DFT results

Crystal, Space group, System, Functional, Smallest direct energy gap from single-shot GW with r²SCAN orbitals and eigenvalues [eV], "E_g,dir − E_g (G0W0 on r2SCAN) [eV]", lab value
ordered ThTe1.5Se1.5, Pm, start: r²SCAN, G₀W₀@r2SCAN, 1.43, 0.15, -
As2O6Zn3, Pbam, start: r²SCAN, G₀W₀@r2SCAN, 5.90, 0.00, -
cubic SrTiO3, Pm-3m, start: r²SCAN, G₀W₀@r2SCAN, 4.02, 0.39, smallest direct gap 3.75 eV (cubic perovskite)
scheelite-type AgO4Tc, -, -, G₀W₀@r2SCAN, 3.20, 0.18, -